Calculations on a neutral Va_W center (site 4 of 4) in VW4CN4 (P3m1, trigonal) (40-atom supercell) with LAK yield a D(E) averaged from about 0.4 eV below to about 0.4 eV above E_F of 0.324 states/eV per atom.

Calculations on a Lu_V center (site 3 of 3) in V5S8 (C2/m, monoclinic) (1 in every 10 substituted) with DFT (PBEsol) yield a D(E) averaged from about 0.4 eV below to about 0.4 eV above E_F of 0.638 states/eV per atom, a spin polarization ratio near the Fermi energy of 22.20 %, a M_tot per cell of 2.163 μB and a largest single-site spin moment (m_max) of 1.307 μB.

Calculations on Y2FePt3Ge4 (P-4m2, tetragonal) with DFT (r2SCAN) yield a D(E) averaged from about 0.4 eV below to about 0.4 eV above E_F of 0.443 states/eV per atom.

Calculations on a Cr_Cu center in Heusler TiCu2Al (1 in every 16 substituted) with DFT (r2SCAN) yield a D(E) averaged from about 0.4 eV below to about 0.4 eV above E_F of 0.409 states/eV per atom.

Calculations on Ca2Cu3AlGe4 (P-4m2, tetragonal) with DFT (PBEsol) yield a D(E) averaged from about 0.4 eV below to about 0.4 eV above E_F of 0.285 states/eV per atom, a Voigt–Reuss–Hill shear modulus of 46.72 GPa, an E_VRH of 118.5 GPa, a C11 of 133.7 GPa, a C12 of 53.49 GPa and a C13 of 56.92 GPa.

With optPBE-vdW, we obtain for L12 PdCu3 a D(E) averaged from about 0.4 eV below to about 0.4 eV above E_F of 0.381 states/eV per atom.

Calculations on a neutral Va_Pd center (site 5 of 5) in WPd12In3 (P4/mmm, tetragonal) (32-atom supercell) with hybrid DFT (HSE06) yield a D(E) averaged from about 0.4 eV below to about 0.4 eV above E_F of 0.289 states/eV per atom.

With DFT (LDA), we obtain for a Br_Te center in kotulskite (PdTe) (1 in every 24 substituted) (remark: doubtful) a D(E) averaged from about 0.4 eV below to about 0.4 eV above E_F of 0.469 states/eV per atom.

Calculations on Ga substituting for Al in TiAlN2 (I-42d) (1 in 8) with HISS+SOC (remark: doubtful: the cells may differ in a second way, such as a distortion that only some of them made, so their differences needn't come from the stated change) yield a D(E) averaged from about 0.4 eV below to about 0.4 eV above E_F of 0.045 states/eV per atom.

With hybrid DFT (HSE06), we obtain for Se substituting for Bi (site 2 of 2) in BaBiO3 (P-1) (1 in 6) (remark: doubtful: the cell isn't fully relaxed) a D(E) averaged from about 0.4 eV below to about 0.4 eV above E_F of 0.059 states/eV per atom.

Calculations on a neutral Zn_Ti center (14-fold site) in Ti4ZnN2 (Cmcm, orthorhombic) (42-atom supercell) with hybrid DFT (HSE06) yield a D(E) averaged from about 0.4 eV below to about 0.4 eV above E_F of 0.332 states/eV per atom.

Calculations on Ta3W5C3N5 (Pm, monoclinic) with DFT (r2SCAN) yield a D(E) averaged from about 0.4 eV below to about 0.4 eV above E_F of 0.406 states/eV per atom.

Calculations on a neutral Va_Fe center in Mn3FeSi4 (R3, rhombohedral) (32-atom supercell) with DFT (r2SCAN) yield a D(E) averaged from about 0.4 eV below to about 0.4 eV above E_F of 0.429 states/eV per atom, a spin polarization ratio near the Fermi energy of -40.07 %, a M_tot per cell of 26.86 μB and a largest single-site spin moment (m_max) of 2.441 μB.

With SG4, we obtain for HfRh2Ag (P4/mmm, tetragonal) a D(E) averaged from about 0.4 eV below to about 0.4 eV above E_F of 0.850 states/eV per atom.

Calculations on Ag substituting for Ta in TaSi2 (P3212) (1 in 9) with optB86b-vdW yield a D(E) averaged from about 0.4 eV below to about 0.4 eV above E_F of 0.311 states/eV per atom.

With r²SCAN+SOC, we obtain for a neutral Va_Sn center in HfZrSn (Pnma, orthorhombic) (24-atom supercell) a D(E) averaged from about 0.4 eV below to about 0.4 eV above E_F of 0.874 states/eV per atom.